## α-quartz SiO2 in P3221, interstitial O, charge +1, spin 1/2, about C1 symmetry, nucleus: O with 2 Si at 1.58 to 1.64 Å, 3.34 Å from the atom with the most spin
PBEsol on HSE06 geometries results
isotropic hyperfine interaction with the oxygen-17 nucleus: -0.61 MHz
anisotropic part b of the ¹⁷O hyperfine interaction (A∥ = a_iso + 2b): -4.90 MHz
e²qQ/h for ¹⁷O: -5.15 MHz
N↑ − N↓ in the atom's Voronoi cell: 0.028 electrons

## monoclinic HfO₂ in P2₁/c, W-on-Hf substitution, charge -2, spin 1, about C1 symmetry, nucleus: O with 2 Hf at 2.01 to 2.04 Å and 1 W at 2.05 Å, 2.05 Å from the atom with the most spin
HSE results
remark: this charge is never the stable one
isotropic hyperfine interaction with the oxygen-17 nucleus: -3.06 MHz
anisotropic part b of the ¹⁷O hyperfine interaction (A∥ = a_iso + 2b): 3.78 MHz
e²qQ/h for ¹⁷O: 1.91 MHz
asymmetry parameter η: 0.87
N↑ − N↓ in the atom's Voronoi cell: 0.094 electrons
site-projected net spin of s character (PAW sphere): 0.001 electrons

## alpha-Al2O3 in R-3c, Cu on Al's site, charge -1, spin 1/2, about C1 symmetry, nucleus: O with 3 Al at 1.80 to 1.91 Å and 1 Cu at 2.16 Å, 2.16 Å from the atom with the most spin
PBEsol on HSE06 geometries results
isotropic hyperfine interaction with the oxygen-17 nucleus: -8.21 MHz
anisotropic part b of the ¹⁷O hyperfine interaction (A∥ = a_iso + 2b): -6.05 MHz
e²qQ/h for ¹⁷O: 2.13 MHz
N↑ − N↓ in the atom's Voronoi cell: 0.032 electrons